Computed values

Ru substituting for Al at the coincidence interface of NiAl(110) with Ru(0001), most stable site, one solute atom per 0.93 nm², matched at 8:15 surface cells, rotated by 30°, Ru strained by -0.2% and -2.2% by DFT-r2SCAN (remark: an idealized interface, with no sites tried inside the Ru) → solute-to-nearest-Ni distance for the Ru solute 2.56 Å, solute-to-nearest-Al distance for the Ru solute 2.58 Å, Bader charge on the Ru solute atom -1.09 e, Voronoi volume of the Ru solute 12.4 Å3